When triclinic SnICl₂ (P1̄) is calculated with HSE, the calculated smallest valence-to-conduction band separation at the same k-point is 2.67 eV.